Computed values

AlCaNaH$_{6}$ (space group F-43m, no. 216) was studied in rSCAN, where its heat of formation equals -0.36 eV atom⁻¹.

In experiments on PbO2 (tetragonal, P42/mnm), the formation enthalpy is -276.6 kJ/mol, or -0.9556 eV/atom (293 K). PbO2 (space group Pnma) was studied in MS-B86bl, where its heat of formation equals -0.58 eV atom⁻¹.

Ba2SrAu3O6 (space group C2/m) was studied in r²SCAN, where its heat of formation equals -1.49 eV atom⁻¹.

CuBa$_{3}$N$_{2}$O (space group P4/mmm, no. 123) was studied in GGA-PBEsol, where its heat of formation equals -1.03 eV atom⁻¹.

Within rVV10, AlInSe4 (space group C2/m) is found to have a heat of formation of -0.45 eV atom⁻¹.

kyawthuite (SbBiO$_{4}$) (space group C2/c, no. 15) was studied in GGA-PBEsol, where its heat of formation equals -1.39 eV atom⁻¹.

ThBaRb$_{2}$S$_{4}$ (space group P2/m, no. 10) was studied in r²SCAN, where its heat of formation equals -2.08 eV atom⁻¹.

Ti6In2ON (space group Fm-3m) was studied in HSE (remark: doubtful: it includes the strain energy of another functional's geometry), where its heat of formation equals -1.05 eV atom⁻¹.

Within WC, Sn$_{2}$Ca$_{2}$SrBa (space group Pmn2$_{1}$, no. 31) (remark: doubtful: it includes the strain energy of another functional's geometry) is found to have a heat of formation of -0.72 eV atom⁻¹.

Within MACE-MPA-0+D3(BJ) (machine-learned potential), ScSrBaSbO$_{6}$ (space group Cm, no. 8) is found to have a heat of formation of -2.95 eV atom⁻¹.

W$_{3}$NbTa$_{2}$C$_{4}$ (space group Pm, no. 6) was studied in GGA-PBEsol, where its heat of formation equals -0.38 eV atom⁻¹.

Within r²SCAN, Mg$_{3}$Ba$_{2}$Si (space group R-3m, no. 166) is found to have a heat of formation of -0.14 eV atom⁻¹.

Within r²SCAN, GaLiSeS (space group I2$_{1}$2$_{1}$2$_{1}$, no. 24) is found to have a heat of formation of -1.13 eV atom⁻¹.

Zn$_{3}$Pd$_{3}$ScMg$_{5}$ (space group Imm2, no. 44) was studied in r2SCAN+SOC (remark: doubtful: it includes the strain energy of another functional's geometry), where its heat of formation equals -0.45 eV atom⁻¹.

Within HSE, HgAg$_{2}$GeTe$_{4}$ (space group I-4, no. 82) is found to have a heat of formation of -0.20 eV atom⁻¹.

Within PET-OMAD-S (machine-learned potential), AuMoNb$_{2}$ (space group P4/mmm, no. 123) is found to have a heat of formation of -0.12 eV atom⁻¹.